{"formula": "bare Ir(111)", "case": "surface Ir atom (bonded to 9 Ir, and to Mo of the adsorbate; 0.1 Å above the adsorbate-free surface's top heavy atom) beside intact adsorbed MoO2Cl2, coverage 0.98 per nm²", "xc": "RPBE ΔSCF on r²SCAN+rVV10 geometries", "remark": "its lab check passed, but had no case like this; partly dissociated, with a bond stretched by over 18%; at best metastable, as a reacted form is lower", "core-level Ir 4f7/2 binding energy (from the Fermi level, calibrated to one measured line) [eV]": 60.52, "core-level Ir 4f7/2 binding-energy shift (relative to the substrate's own line) [eV]": -0.28}